Simulation summary

Formula; Case; Functional; Remark; Result
oxygen vacancy near the a-SiO2/a-InGaZnO4 interface (model 2); 0.4 Å from interface 1 on the amorphous SiO2 side; r2SCAN; "one site in one model; a metastable level in HSE06; includes a wider rearrangement of the stack; the same calculation in HSE06 missed its lab check"; trap energy E_T − E_V for the +1/0 transition, with respect to the a-InGaZnO4 valence band 0.59 eV
an O vacancy with 2 Al in place of 2 Hf beside it near the interface of amorphous HfO2 on amorphous InGaZnO4; 0.0 Å into the amorphous HfO2 from interface 1; TASK; "one site in one model; one charge is only metastable; the glass itself may hold the carrier; the defect moves or rebonds away from this site; includes a wider rearrangement of the stack; an unsure charge correction; the same calculation in HSE06 missed its lab check"; trap energy E_T − E_V for the +1/0 transition, with respect to the a-InGaZnO4 valence band -0.21 eV
interstitial O near the interface of amorphous Al2O3 on amorphous InGaZnO4; 0.9 Å into the amorphous Al2O3 from interface 2, bonded to 2 O at charge +2, bonded to 3 Al at charge -2; HISS; "one site in one model; the glass itself may hold the carrier; its depth differs with its charge; the same calculation in HSE06 missed its lab check"; trap energy E_T − E_V for the +2/+1 transition, with respect to the a-InGaZnO4 valence band 0.53 eV